At the rev-vdW-DF2 level, the reaction cyclo[CCHCHCHCH]* → cyclo[CCCHCHCH]* + H* on Si/Ti-terminated C54-TiSi2(131) (axes a < b < c) (remark: this method missed its lab check) shows an activation barrier from the adsorbed reactant of 0.95 eV.
At the HSE06 on r2SCAN geometries level, an O atom (bonded to 3 Ga; 3.19 Å from the defect) at interstitial H (charge +1; as a hydroxyl; nearest metals Ga at 2.4 Å, Ga at 2.5 Å, Ga at 2.5 Å, Ga at 2.6 Å and In at 3.2 Å) in In-Ga-O in the amorphous phase (In:Ga at. ratio 1:1) (remark: such values missed their lab check; a learned potential made the glass) shows a quadrupole coupling C_Q of ¹⁷O of 5.12 MHz.
At the PBEsol on r2SCAN geometries level, an additional rhodium atom in the amorphous Hf2Si2O5N2 matrix (average of the lowest-energy sites of the cells) (remark: not checked against measurements; a learned potential made the glass; charge or spin leaves the guest in some cells; this method may prefer other sites) shows a transition level above valence band (+3/+1) of 0.75 eV.
According to r2SCAN ΔSCF on r2SCAN+rVV10 geometries, an S atom (in F3S; bonded to 3 F, and to O of the surface) of reacted SF4 (split into F3S (on Hf and O) and F (on Hf)) on bare (-111) surface of monoclinic HfO2 (surface coverage 0.76 nm⁻²) (remark: not checked against measurements; other products may be lower; less sure, as electrons probably drifted into a level that the hole pulls down) has a core-level S 2p3/2 binding-energy shift (relative to S bonded to 4 F in gaseous SF4) of -2.81 eV and a final-state (screening) part of the S 2p3/2 shift (relative to S bonded to 4 F in gaseous SF4) of -2.24 eV.
According to r2SCAN, Ge solute atom at the Σ3 (111) symmetric tilt grain boundary about [1-10] in fcc Rh (area per solute atom of 0.75 nm²) (remark: only its sign was checked against measurements; the host has moments that may be an artifact) has a Rice-Wang change in the work of separation per solute atom (negative if embrittling) (solute at its most stable site on either fracture surface) of -0.86 eV and a change in the work of separation per area (solute at its most stable site on either fracture surface) of -0.18 J/m².
At the r2SCAN level, a Ga atom (bonded to 4 O; 3.38 Å from the defect) at an O vacancy (charge 0; the missing O was bonded to 2 In and 1 Zn; nearest metals In at 2.0 Å, Zn at 2.3 Å, In at 2.6 Å, Zn at 2.6 Å and In at 3.0 Å) in amorphous phase of In-Ga-Zn-O with 2:1:3 cation stoichiometry (remark: not checked against measurements; a learned potential made the glass; it may ionize in a larger cell; with the core hole its sign may differ) shows an initial-state Ga 1s binding-energy shift (relative to its element's mean in the defect-free film) of 0.30 eV and an initial-state Ga 1s binding-energy shift (relative to the same atom without the defect) of 0.04 eV.
At the LDA level, SrZrO3 (perovskite, 8 f.u. cell, 1 Y in place of Zr, 1 F in place of O) (stress-free P1 cell, most stable ordering found, pseudocubic frame with a ≤ b ≤ c, single-domain state at 0 K, strain held fixed) (remark: the same calculation in r2SCAN+rVV10 missed its lab check; the cell is polar, so this may be a frozen ferroelectric's response) shows a lowest principal static permittivity of 28.0, a middle principal static permittivity of 28.5 and a highest principal static permittivity of 35.5.
At the r2SCAN+rVV10 with PBEsol's Born charges and ε∞ level, SrZrO3 (perovskite, 8 f.u.) with Nb-for-Zr substitution (×2) and Sr vacancy (×1) (stress-free P1 cell, most stable ordering found, pseudocubic frame with a ≤ b ≤ c, single-domain state at 0 K, strain held fixed) (remark: this method missed its lab check; the cell is polar, so this may be a frozen ferroelectric's response) shows a mean static permittivity of 53.6, a static permittivity along a of 54.7, a static permittivity along b of 54.7 and a static permittivity along c of 51.6.
At the RPBE//rev-vdW-DF2 level, the reaction CoCp(CO)2* → Co(CO)2* + (Cp)* on Si-terminated CoSi2(111) precovered with 8.1 H per nm² (periodic surface cell of 1.49 square nanometres) (remark: the layer has a lower arrangement that the search missed; DFT didn't follow the whole path) shows an energy of the transition state relative to the gas-phase reactant of 0.91 eV.
At the BEEF-vdW on rescaled rev-vdW-DF2 geometries level, a single Nb-for-Ti substitution 5.1 Å under the mixed Si–Ti termination of TiSi(210) (axes b < c < a) (remark: the same calculation in rev-vdW-DF2 missed its lab check on pure metals) shows a substitution energy (Nb taken from solid Nb, Ti returned to solid Ti) of 0.21 eV.
According to PBEsol on r2SCAN+rVV10 geometries, a free-standing (100) film of 8 cation layers cut from tetragonal (P42/nmc) Hf0.5Zr0.5O2 (indexed on a 3.6 × 3.6 × 5.2 Å cell, Hf and Zr in alternate planes, with 2 × (O replaced by 2 F) on each face per 37 Å² cell) (remark: not checked against measurements; the bare film is only metastable; it may have no barrier to the lower form; only metastable) has an energy change from the bare film (per O replaced by 2 F, taking up HF and giving off H2O, negative if favorable) of -2.245 eV.
At the r2SCAN ΔSCF on r2SCAN+rVV10 geometries level, an N atom (in C2H6N; bonded to 2 C, and to 2 Mo of the surface) of reacted ZrCp(NMe2)3 (split into C9H17N2Zr (on Mo and O) and C2H6N (on Mo)) on Mo(110), with half a layer of O in threefold hollows (2×1) (coverage 0.89 per nm²) (remark: not checked against measurements; other products may be lower) shows a core-level N 1s binding-energy shift (relative to N bonded to 2 C and Zr in gaseous ZrCp(NMe2)3, a mean over 3 such atoms, after adding the adsorbate-free surface's work function) of 0.57 eV, an initial-state part of the N 1s shift (relative to N bonded to 2 C and Zr in gaseous ZrCp(NMe2)3, a mean over 3 such atoms, after adding the adsorbate-free surface's work function) of 2.78 eV and a final-state (screening) part of the N 1s shift (relative to N bonded to 2 C and Zr in gaseous ZrCp(NMe2)3, a mean over 3 such atoms, after adding the adsorbate-free surface's work function) of -2.21 eV.
According to G0W0@ωB97X-D3(BJ)//ωB97X-D3(BJ), gaseous CrI3 (name: chromium triiodide) (remark: not checked against measurements) has a binding energy of occupied level 1 (counted from the highest, with levels of like energy grouped) of 9.4 eV, a binding energy of occupied level 2 (counted from the highest, with levels of like energy grouped) of 9.4 eV, a binding energy of occupied level 3 (counted from the highest, with levels of like energy grouped) of 9.7 eV, a binding energy of occupied level 4 (counted from the highest, with levels of like energy grouped) of 10.2 eV, a binding energy of occupied level 5 (counted from the highest, with levels of like energy grouped) of 10.5 eV and a binding energy of occupied level 6 (counted from the highest, with levels of like energy grouped) of 10.5 eV.
At the r2SCAN-D4/SMD//B3LYP-D4 level, In-O bond breaking by Cl⁻(aq) in In2O3 modeled as an In(OH)2(H2O)-OIn(OH)2(H2O) cluster (3 additional explicit water molecules, 1 M etchant, pathway in which the metal first binds the incoming group) (remark: this method missed its lab check; a structure keeps a stray imaginary mode; includes the metal's uptake of water; the metal may hold too few waters; forms with a further bridge, which can be much lower, were left out) shows a Gibbs energy of the product complex relative to the separated reactants (25 °C) of -46.1 kJ/mol.
According to RPBE on r2SCAN geometries, Ni in solid solution in Nb4N3 (I4/mmm) (chemical potentials bounded by the elemental phases or spontaneous vacancy formation, competing compounds not considered) (remark: the same calculation in r2SCAN missed its lab check; this route is in doubt) has an equilibrium activation energy of diffusion by Nb vacancies, from its most stable site (Nb-rich) of 4.36 eV and an equilibrium activation energy of diffusion by Nb vacancies, from its most stable site (N-rich) of 2.73 eV.
According to HSE06 ΔSCF on r2SCAN geometries, an O atom (neighbours Ga at 1.82 Å (which has 4 O), Zn at 1.89 Å (3 O), Ga at 1.91 Å (4 O); 2.81 Å from the defect) at an O vacancy (charge 0; the missing O was bonded to 2 Ga and 1 Zn; nearest metals Zn at 1.4 Å, Ga at 1.7 Å, Ga at 3.0 Å, Ga at 3.1 Å and Ga at 3.4 Å) in amorphous Ga-Zn oxide (Ga:Zn = 1:1) (remark: not checked against measurements; a learned potential made the glass) has a core-level O 1s binding-energy shift (relative to its element's mean in the defect-free film) of 0.51 eV.
At the ωB97M-V//r2SCAN+rVV10 level, the etch step *OH + *OH → *O + H2O(g) (H2O forming from OH and a neighbouring OH; once the site has reacted with 2 HF) on bare monoclinic WO3(001) (1.08 nm² cell) (remark: not checked against measurements; a better way to the gas may need less; the initial surface may have a lower form) shows an overall barrier (largest rise from any state to a later one, desorption included) of 2.25 eV.
At the HSE06 on r2SCAN+rVV10 geometries level, wurtzite Zn0.67Mg0.33O:Li (8.33% of cation sites) with compensating O vacancies (4.17% of O sites) (no applied stress, one SQS realization with cell contents Zn28Mg16Li4O46) (remark: this method missed its lab check) shows a theoretical band gap (counting any defect levels) of 3.26 eV.
At the rev-vdW-DF2 level, the band of the antisymmetric W-F stretch of F bonded to W (the lower in wavenumber of 2 such; one mode per cell) at the reacting site after the step O-SiMe3* + WF6 → O-WF5* + SiMe3F (earlier: SiMe3(NMe2) binds at O-H and loses NMe2 as HNMe2) on (101) surface of α-cristobalite SiO2 with 4.9 Q³ silanols/nm² (slab model with a cell area of 1.6 nm²) (remark: not checked against measurements; the product may have lower forms) shows an infrared intensity (per cell, field normal to the surface) of 2.3 km/mol.
According to ωB97X-D3(BJ), the Ga(CH3)3 + GeH4 → GaH(CH3)2 + GeH3CH3 TS (ligand exchange, gas phase) (along the singlet reaction coordinate) has a Ga-C distance (breaking bond) of 2.16 Å, a Ga-C Mayer bond order (breaking bond) of 0.57, a Ge-H distance (breaking bond) of 1.83 Å, a Ge-H Mayer bond order (breaking bond) of 0.39, a Ga-H distance (forming bond) of 1.67 Å and a Ga-H Mayer bond order (forming bond) of 0.49.
According to PBEsol on r2SCAN+rVV10 geometries, a free-standing rutile (P42/mnm) TiO2(110) slab with 6 cation layers (2×1 cell with bare faces: 1 Ca substituted for Ti, 1 V_O, 38 Å² cell, dopant layer = 2nd cation layer from the surface) (remark: not checked against measurements; includes a move of the O vacancy to the surface) has a solution energy (taking up rock-salt CaO and giving off rutile TiO2) of 1.270 eV per Ca and a change on doping in the vacuum-level step (face near the dopants minus far face) of -0.24 eV.
At the optB86b-vdW on r2SCAN geometries level, an Al-for-N substitution (Al(N)) in tantalum nitride (P-62m) (chemical potentials bounded by the elemental phases or spontaneous vacancy formation, competing compounds not considered) (remark: not checked against measurements; may not be converged with the cell's size) shows a solution energy (Ta-rich, Al from bulk Al) of 6.15 eV and a solution energy (N-rich, Al from bulk Al) of 8.83 eV.
According to r2SCAN+rVV10 with HSE06 band edges, the Cr interstitial (Cr(i)) in Bi3SbTe6 (R-3m) (alloy with ordered site occupancies) (remark: a lower state may be missing; a charge may not be stable; this method missed its lab check on levels) has a zero phonon line (electron capture at charge +2) of 0.41 eV, a relaxation energy (electron capture at charge +2) of 0.06 eV and an emission width at 300 K (electron capture at charge +2) of 0.13 eV.
At the r2SCAN+rVV10 level, (Ca, Nb) co-doped monoclinic ZrO2 (P21/c) with 6.25% Ca and 12.5% Nb on the cation sites (no applied stress, one SQS realization with cell contents Zr26Nb4Ca2O64) shows an effective coordination number of Nb of 6.2, a mean bond length of Nb of 2.030 Å, an effective coordination number of Zr of 6.7, a mean bond length of Zr of 2.140 Å, an effective coordination number of Ca of 6.8 and a mean bond length of Ca of 2.294 Å.